At the r2SCAN level, interstitial O atom in the vicinity of the a-HfO2/a-In3GaZn2O8 interface (depth 4.3 Å in a-In3GaZn2O8 from interface 2, q = +2: 1 In and 2 O neighbours, q = -2: 3 In and 1 Zn neighbours) (remark: one site in one model; the glass itself may hold the carrier; includes a wider rearrangement of the stack; not converged with the cell's size; the same calculation in HSE06 missed its lab check) shows a 0/-2 trap level above the valence band edge of amorphous In3GaZn2O8 of 0.42 eV.
At the HSE06 level, an O vacancy with 2 N in place of 2 O beside it near the interface of amorphous Al2O3 on amorphous In3GaZn2O8 (0.4 Å into the a-In3GaZn2O8 from interface 1) (remark: one site in one model; a metastable level; the glass itself may hold the carrier; involves a charge at which two N have bonded as N2 or its anion; includes a wider rearrangement of the stack; a broken-symmetry spin state; this method missed its lab check) shows a +3/+2 trap level above the valence band edge of amorphous In3GaZn2O8 of 1.82 eV.